rev-vdW-DF2 predicts that Rh(acac)(CO)/Rh(100) (acac: acetylacetonate) (remark: this method missed its lab check) has a formation energy (against Rh(s), CH4(g), H2O(g) and H2(g)) of 4.93 eV.